Calculated properties

formula, symmetry, case, theory, result
InGaAs2, R-3m, "Si substituting for Ga, 1 in 7", GGA-PBEsol, electronic DOS in a window of about ±0.4 eV centered on the Fermi energy 0.481 states/eV per atom
hexagonal MnNi6Zn intermetallic, P-6m2, "H_i× defect, 24-site supercell", r²SCAN+rVV10, electronic DOS in a window of about ±0.4 eV centered on the Fermi energy 0.698 states/eV per atom; spin polarization around the Fermi energy -46.91 %; total spin moment m_s of the cell 20.6 Bohr magnetons; largest local magnetic moment (spin contribution) 3.614 Bohr magnetons